DFT results

LaCoC [P21/c, monoclinic] | DFT (r2SCAN) (remark: not an altermagnet) | maximum spin polarization of the current over all directions: 0.00 % | maximum altermagnetic spin splitting: 0.00 eV | average altermagnetic spin splitting: 0.000 eV
FePd2Ga7 [I4/mmm, tetragonal], double counting: fixed, bands: pbesol, kelvin: 600 | PBEsol+DMFT at 600 K with a fixed double counting, paramagnetic | energy gap from paramagnetic DMFT: 0.0 eV | DMFT mass renormalization: 1.78 | linear specific-heat coefficient γ (DMFT, per f.u.): 26.9 mJ/(mol K²) | largest long-lived local moment along one axis in paramagnetic DMFT: 1.10 Bohr magnetons | max. local √⟨m_z²⟩ (DMFT): 1.98 Bohr magnetons
Cs4(OH)I3 [P4mm, tetragonal] | AFQMC on cohesion (with the RPA's size correction) | E_coh (AFQMC): 3.02 eV/atom | proportion of the cohesion energy arising from correlation effects: 33 %
Cu2Mn3Se4 [Pna21] | DFT (r2SCAN) | atomic volume: 20 Å3/atom
Cu3Sn2O5 [P1] | r²SCAN+rVV10 (remark: the magnetic order is undecided) | net magnetic moment μ: 0.0 μ_B/atom
MgNiTi4N6 [P21/m], double counting: fixed, bands: pbesol, kelvin: 600 | PBEsol+DMFT at 600 K with a fixed double counting | magnetic-ion character at the poorer band edge in DMFT, set to 0 if gapless or if a wide band determines the gap: 0.00 %
Ga2Ge [P2/m, monoclinic] | DFT (r2SCAN) | atomic volume: 21 Å3/atom
GdSc3O6 [Ia-3] | DFT (r2SCAN) | ΔH_f: -3.8 eV/atom
Mo3Fe10Al20Si6 [I4/mmm, tetragonal] | DFT (r2SCAN) | maximum magnetic moment on an individual atom: 1.22 Bohr magnetons | μ_0M_s: 0.00 T | abs((N_↑ − N_↓)/(N_↑ + N_↓)) at E_F: 0.00 % | E(lowest non-FM order) − E(FM): -58 meV per magnetic atom
RbFeO2 [Pna21, orthorhombic] | derived from the RPA on the spins' coupling (on r²SCAN+U's orbitals) | ΔE_RPA = E(FM) − E(lowest antiparallel order): 332 meV per magnetic atom
InSbTe3 [P21/m] | r²SCAN+rVV10 | atomic volume: 32 Å3/atom
ZrSnO3 [R-3c, rhombohedral] | r²SCAN+rVV10 | D_calc: 6.23 g/cm³ | cohesive energy: 6.20 eV/atom
Cu2O [Fd-3m, cubic] | DFT (r2SCAN) | calculated direct gap E_g^dir: 1.28 eV [expt.: Cu2O (cuprite, Pn-3m): band gap = 2.1 eV]
Co3Ni2Cu8 [R-3m], double counting: fixed, bands: pbesol, kelvin: 600 | PBEsol+DMFT at 600 K with a fixed double counting, paramagnetic | energy gap from paramagnetic DMFT: 0.0 eV | DMFT mass renormalization: 2.40 | linear specific-heat coefficient γ (DMFT, per f.u.): 127.5 mJ/(mol K²) | largest long-lived local moment along one axis in paramagnetic DMFT: 1.06 Bohr magnetons | max. local √⟨m_z²⟩ (DMFT): 1.71 Bohr magnetons
Ba2CaRuSb3 [P1, triclinic] | DFT (r2SCAN) | atomic volume: 33 Å3/atom
NaSrSb [F-43m] | DFT (r2SCAN) | energy of the ZrBeSi-type phase relative to this phase: 14 meV per atom
CoTe [P63/mmc, hexagonal] | DFT (r2SCAN) | bulk modulus B: 81 GPa
HgBrF2 [P-3m1, trigonal] | DFT (r2SCAN) | ΔH_f: -1.1 eV/atom
CaFeRuO4 [Pmc21, orthorhombic] | r²SCAN+U | atomic volume: 11 Å3/atom
Cs3Au3Bi2 [R-3m] | r²SCAN with spin-orbit coupling | spin splitting at the top of the valence band with the r2SCAN meta-GGA: 0.000 meV | linear spin-splitting coefficient at the valence band maximum (r2SCAN): 0.00 eV Å | Rashba contribution to the spin texture at the valence band edge (r2SCAN): 0.00 % | CBM spin splitting (r2SCAN): 0.000 meV | r2SCAN k-linear spin-splitting coefficient at the CBM: 0.00 eV Å
AgGaSiO5 [P1] | DFT (r2SCAN) | maximum magnetic moment on an individual atom: 0.57 Bohr magnetons | μ_0M_s: 0.02 T | abs((N_↑ − N_↓)/(N_↑ + N_↓)) at E_F: 4 % | E(lowest non-FM order) − E(FM): -13 meV per magnetic atom
In4AlN5 [Cc] | DFT (r2SCAN) | ΔH_f: -0.4 eV/atom
AgNiPS4 [Pnma, orthorhombic] | r²SCAN+rVV10 | ΔH_f: -0.3 eV/atom
Rh2P(100) surface [Fm-3m, cubic] | DFT (r2SCAN) | specific surface energy: 2.0 J m⁻²
CaY2Fe3C6 [Amm2] | DFT (r2SCAN) | ΔH_f: -0.2 eV/atom
Al2Sn3N4 [R3m, rhombohedral] | r²SCAN+rVV10 | ΔH_f: -0.7 eV/atom
Ti3C [P63/mmc] | DFT (r2SCAN) | atomic volume: 14 Å3/atom
Sc2Be2C2S [P63/mmc] | diffusion Monte Carlo on cohesion (with LDA's fixed nodes) | DMC cohesive energy: 5.61 eV/atom
Sb4Se5S [R-3m, rhombohedral] | r²SCAN+rVV10 | ΔH_f: -0.3 eV/atom
Sc2Mn3Ge [Ama2] | DFT (r2SCAN) | atomic volume: 17 Å3/atom
Mo5Si2 [I-4m2, tetragonal] | DFT (r2SCAN) | D_calc: 8.80 g/cm³ | energy relative to the most stable decomposition products: 63 meV per atom | cohesive energy: 5.64 eV/atom | DOS at the Fermi level: 0.46 per eV per atom
Si3S7 [P-1] | r²SCAN+rVV10 | D_calc: 2.06 g/cm³ | energy relative to the most stable decomposition products: 37 meV per atom | cohesive energy: 4.24 eV/atom